HF-mediated Si–O bond scission in the SiO2 model cluster Si(OH)3-OSiH3 in water, no further explicit waters, etchant at 1 mol/L, associative path
functional: PBE0-D3(BJ)/SMD//B3LYP-D4
remark: this method missed its lab check; the change with temperature is unreliable
log10 of the Eyring rate per bond in s⁻¹ (80 °C, 1 mol/L of etchant): -2.7

free-standing (001) slab of tetragonal (P42/nmc) ZrO2 with 6 cation layers, reference cell for hkl: 3.6 × 3.6 × 5.2 Å, adsorbate loading per face: 2 H2O per 26 Å²
functional: r²SCAN+rVV10
remark: not checked against measurements; the film left that phase as it relaxed, and what it became depends on the search
change from the bulk in the spacing between cation layers 1 and 2 (counted from the surface, mean of both faces): 3.6 %
change from the bulk in the spacing between cation layers 2 and 3 (counted from the surface, mean of both faces): 3.0 %
change from the bulk in the spacing between cation layers 3 and 4 (counted from the surface, mean of both faces): 3.1 %

reaction Ru(chd)(CO)3* → Ru(chd)(CO)2* + CO* on Ru(0001) precovered with 7.5 H per nm², 1.59 nm² cell, chd: 1,3-cyclohexadiene
functional: harmonic transition-state theory on r²SCAN+rVV10//rev-vdW-DF2
remark: the same calculation in rev-vdW-DF2 missed its lab check on clean surfaces' barriers; may be too fast, as any rise to the separated fragments isn't counted
log10 of the forward rate constant in s⁻¹ (200 °C): 11.5
log10 of the forward rate constant in s⁻¹ (300 °C): 11.8
log10 of the forward rate constant in s⁻¹ (400 °C): 12.0
log10 of the reaction probability per collision from the gas (300 °C, if the layer doesn't block it): 0.0

NO on bare NiSi(010), Miller indices referred to the Pnma cell with b as the short axis, coverage 0.89 per nm², reacted: split into N (on Ni and Si) and O (on Si), 1 N-O bond opened
functional: RPBE
remark: not checked against measurements; the thin slab distorts; the surface is metastable, as it has a lower form; other products may be lower
reactive adsorption energy from the gas (negative if exothermic): -4.66 eV

CH3C(O)NC(a) → CH3CO(a) + CN(a) on the copper (111) surface
functional: r²SCAN+rVV10//rev-vdW-DF2
remark: not checked against measurements
reaction energy (each species adsorbed separately): 0.39 eV

amorphous In-Zn-O with In:Zn = 1:3, Zn atom (bonded to 4 O; 2.66 Å from the defect) at interstitial H (charge +1; as a hydroxyl; nearest metals Zn at 2.3 Å, Zn at 2.3 Å, Zn at 2.5 Å, Zn at 2.5 Å and In at 2.6 Å)
functional: LAK on r²SCAN geometries
remark: such values missed their lab check; a learned potential made the glass
quadrupole coupling C_Q of ⁶⁷Zn: -5.9 MHz

amorphous SiO2 with 4.1 OH/nm², reaction O-H* + MoF6 → O-MoF5* + HF at a full inhibitor layer of (dimethylamino)trimethylsilane (bound by SiMe3(NMe2) + H* → SiC3H9* + C2H7N; 2.8 per nm²), less one molecule per cell,, 1.45 nm² surface unit cell
functional: HSE06-D3(BJ)//r²SCAN+rVV10
remark: not checked against measurements; one patch of a glass that a learned potential made; the slab has a lower form
transition-state energy (relative to the separated reactants): 0.70 eV
activation barrier (from the adsorbed state): 1.15 eV
reaction energy (from the separated reactants to the adsorbed products): -0.18 eV
reaction energy (from the separated reactants to the separated products): 0.05 eV

underdense amorphous InGaZnO4 of density 4.75 g/cm³, H that isn't a hydroxyl's at interstitial H (charge 0; with a neutral H atom or a hole on O)
functional: LAK on r²SCAN geometries
remark: a learned potential made the glass; such forms are almost never the stable ones; some sites aren't minima in HSE06; most sites ionize in HSE06
isotropic ¹H hyperfine coupling (mean over 7 sites): 776 MHz
isotropic ¹H hyperfine coupling (lowest of 7 sites): 489 MHz
isotropic ¹H hyperfine coupling (highest of 7 sites): 1154 MHz
scatter (1σ) of the isotropic ¹H hyperfine coupling (over 7 sites): 241 MHz

amorphous TiO2 with 4.1 OH per nm², reaction O-[C6H11]* + HfCl4 → O-HfCl3* + [C6H11]Cl at a full inhibitor layer of 3-hexyne (bound by hexyne + H* → C6H11*; 2.7 per nm²), less one molecule per cell,, 1.46 nm² cell, gas at 10 Pa
functional: transition-state theory on r²SCAN+rVV10
remark: not checked against measurements; from a constrained structure, not a true saddle; one patch of a glass that a learned potential made; the separated products may be too high; with estimated vibrations
log10 of the net rate per site in s⁻¹, ignoring competing reactions (150 °C): -12.7
log10 of the net rate per site in s⁻¹, ignoring competing reactions (250 °C): -7.8
log10 of the net rate per site in s⁻¹, ignoring competing reactions (350 °C): -4.4

free-standing rock-salt (Fm-3m) MgO(100) slab with 8 cation layers, (2×2) cell, 2 HCl(ads)/35 Å² on each side
functional: r²SCAN on r²SCAN+rVV10 geometries
remark: not checked against measurements; sensitive to the arrangement of H
magnitude of the difference between its faces' vacuum levels: 1.65 eV

CH adsorbed on Si-terminated C49-TiSi2(021) (axes a < c < b)
functional: r²SCAN+rVV10//rev-vdW-DF2
remark: the same calculation in rev-vdW-DF2 missed its lab check
formation energy (against CH4(g) and H2(g)): 0.67 eV

gas-phase dissociation Sn(allyl)2⁻ (rearranged) → Sn(allyl)⁻ (rearranged) + allyl
functional: ωB97M-V//ωB97X-D3(BJ)
remark: not checked against measurements
dissociation energy at 0 K: 1.85 eV

reaction Ti(C2H4)CpCl2* → TiCpCl2* + C2H4* on Al-terminated γ-TiAl(110)
functional: r²SCAN+rVV10//rev-vdW-DF2
remark: this method puts whole depositions too far uphill; the energy of spin polarization is rev-vdW-DF2's; the slab's lower magnetic state isn't used
reaction energy (each species adsorbed separately): -0.57 eV

polar o-phase (Pca21) HfO2 (011) film with 5 layers of metal ions and vacuum on both sides, uncapped clean surfaces, c-axis polar
functional: r²SCAN+rVV10
remark: not checked against measurements
polar displacement in the film's middle as a share of the bulk's (along the bulk's direction): 76 %
polar displacement of the cations relative to the anions in the film's middle (in-plane magnitude): 0.238 Å
polar displacement of the cations relative to the anions in the film's middle (toward the positive face): 0.080 Å

amorphous phase of Ge2As3Se5
functional: r²SCAN on r²SCAN+rVV10 cells
remark: a learned potential made the glass
theoretical gap with tail states: 1.32 eV

gas-phase ion-pair formation e⁻ + InMe(SH) → InMe⁺ + SH⁻ + e⁻
functional: B2GP-PLYP-D3(BJ)//ωB97X-D3(BJ)
remark: not checked against measurements
thermochemical threshold energy at 0 K: 6.93 eV